Calculated properties

| crystal | space group | case | method | remark | result |
|---|---|---|---|---|---|
| Pb₂Bi₂S₅ | #156 | P3m1-type order, 21% pairs of dissimilar atoms | PET-OMAD-S (machine-learned potential) | doubtful: it includes the strain energy of another functional's geometry | relative energy vs. the P-3m1 ordering with 29% heteroatomic pairs 58.37 meV atom⁻¹ |
| MnGa₂Al₆ | #189 | [0001] axis strained uniaxially by -1% | MACE-MPA-0 (machine-learned potential) | - | cell volume per atom 15.3 Å^3/atom |
| Hf₆MoCu | #47 | - | PBEsol | without LO-TO splitting | top zone-centre optical mode 173 cm^-1 |
| Co₅Ni₃ | #65 | - | PBEsol | - | cell volume per atom 10.4 Å^3/atom |